DFT results

Formula	Space group	Theory	Minimum optical phonon frequency ω_min at the Γ point (imaginary modes negative) [1/cm]
tetragonal RhAgCu4	P4/mmm, tetragonal	PET-OMAD-S (machine-learned potential)	84.51